Calculated properties

Compound & Symmetry & Theory & Result \\
\hline
Al₃Np & No. 221 & r2SCAN & absorption of a small sphere in water (400 to 700 nm) 13 μm²/μm³; absorption of a small sphere in water (700 to 1350 nm) 5.5 μm²/μm³ \\
SrHfF6 & Cmme & r2SCAN & gap slope with pressure 13.1 meV/GPa; calculated gap slope with log volume -1.16 eV; calculated least direct gap slope with log volume -1.16 eV; hydrostatic bulk modulus 88.8 GPa \\
CsCl-type MgLi & - & r2SCAN & interband ε2 (0.5 eV) 20; interband ε2 (0.75 eV) 4.5; interband ε2 (1 eV) 2.6; interband ε2 (1.25 eV) 13; interband ε2 (1.5 eV) 13; interband ε2 (2 eV) 16 \\
NpBiF & No. 12 & r2SCAN & formation energy -2.03 eV/atom \\